Computed values

With DD-r2SCANH, we obtain for AgCs2As (space group Cmcm) a calculated band gap of 1.97 eV.
With r²SCAN, we obtain for the (11-20) face of Zn2Au4YMg (space group R-3m) (6.7 Å thick) a calculated band gap of 0.00 eV.
Calculations on hexagonal NiTe with HISS yield a calculated band gap of 0.00 eV.
Calculations on MoSe3 (space group Cmcm) with HSE06 yield a calculated band gap of 0.00 eV.
Calculations on the (110) face of Pb6S5 (space group C2/m) (17.6 Å thick) with HSE03 yield a calculated band gap of 0.00 eV.
With LDA, we obtain for the (001) face of Ga4Ca3Si2 (space group C2/m) (16.5 Å thick) a calculated band gap of 0.00 eV.
With HSE06, we obtain for the (0001) face of CdO (space group P63/m) (7.4 Å thick) a calculated band gap of 2.25 eV. Experimentally, bulk CdO (Fm-3m) has an optical gap of 2.2 eV.
Calculations on the (0001) face of hexagonal LaH3O3 (7.6 Å thick) with HSE06 yield a calculated band gap of 5.62 eV.
With LDA, we obtain for Ni3Si2Ge2 (space group Cm) a calculated band gap of 0.00 eV.
With HSE06, we obtain for Rb2PdH4 (space group I4/mmm) a calculated band gap of 3.81 eV.
With HSE06, we obtain for the (11-20) face of Ru5Mo3 (space group P-6m2) (4.1 Å thick) a calculated band gap of 0.00 eV.
With HSE06, we obtain for the (11-20) face of Al2CuNi2 (space group R3m) (9.3 Å thick) a calculated band gap of 0.00 eV.